Calculated properties

## (100)-oriented TaV₂Co₅ surface [I4/mmm, no. 139], 3.6 Å film
HSE06 results
remark: doubtful: it includes the strain energy of another functional's geometry
E_surf: 2.9 J m-2